At the PBEsol level, a lithium-for-nickel substitution (site 3 of 4) in tetragonal Ti2Co3Ni4Al5 (space group P4mm, no. 99) (25% Li doping) shows a N(E) within ~0.4 eV of E_F of 0.679 states/eV per atom, a spin polarization near the Fermi level of 1.73 %, a net spin magnetization integrated over the cell of 0.287 Bohr magnetons and a largest atomic spin magnetic moment of 0.196 Bohr magnetons.
According to r2SCAN, hexagonal BaSrRh6Zn4 (space group P6/mmm, no. 191) has a ρ_calc of 8.611 g/cm^3, an average nearest-neighbor distance ⟨d_NN⟩ of 2.657 Å, a lattice parameter a of 5.568 Å, a lattice parameter c of 7.929 Å, a mean separation ⟨d⟩ between strontium and its 18 closest neighbors of 3.345 Å and a mean separation ⟨d⟩ between barium and its 18 closest neighbors of 3.355 Å.
According to optB88-vdW, tetragonal Mg4PtCu(100) (space group I422, no. 97) (9.6-Å-thick slab) has a N(E) within ~0.2 eV of E_F of 0.406 states/eV per atom.
At the r2SCAN level, the (11-20) surface of Ni2Cu2Al3 (space group R3m) (4.0 Å film) shows a work function φ of 4.43 eV.
According to HSE06, an indium-for-palladium substitution (site 3 of 3) in monoclinic YPd6Cu6 (space group C2/m, no. 12) (1 in every 12 substituted) has a N(E) within ~0.4 eV of E_F of 0.268 states/eV per atom.
According to r²SCAN+D3(BJ), a neutral lutetium vacancy in rhombohedral YLuSc2O6 (space group R3, no. 146) (supercell size: 40 atoms, reference: pure elements) has an energy of formation of 14.26 eV.
According to vdW-DF3-opt1, the (100) surface of ScIn3AlN5 (space group Imm2) (6.9 Å film) (remark: doubtful: it includes the strain energy of another functional's geometry) has a surface formation energy of 1.58 J/m^2.
At the r²SCAN+D3(BJ) level, a free-standing 2D crystal of rhombohedral ScSiSe3 (space group R-3, no. 148) (4-layer stack) shows an average nearest-neighbor distance ⟨d_NN⟩ of 2.366 Å, a thickness excluding van der Waals radii of 23.36 Å and an average layer-to-layer distance of 6.641 Å.